Simulation summary

PBEsol, harmonic run on BaCd2Sb2 in P-3m1, element: Ba finished: Ba RMS thermal displacement per Cartesian direction at 298 K from PBEsol = 0.116 Å
PBEsol, harmonic run on BaMg5Sb4 in I-4m2, element: Ba finished: Ba RMS thermal displacement per Cartesian direction at 298 K from PBEsol = 0.165 Å